Simulation summary

At the HSE06 ΔSCF on r2SCAN geometries level, a H$_\text{i}$-O$_\text{i}$ pair in InGaZnO$_{4}$ [P2/m, monoclinic] (Ga and Zn ordered in rows, charge -1, atom: O with 1 H at 0.96 Å, 1 Ga at 1.92 Å, 2 Zn at 1.93 to 1.94 Å and 3 O at 2.35 to 2.40 Å, part of the defect) (remark: such values missed their lab check) shows a core-level O 1s binding-energy shift (relative to the mean over O's sites in the perfect crystal) of 0.19 eV.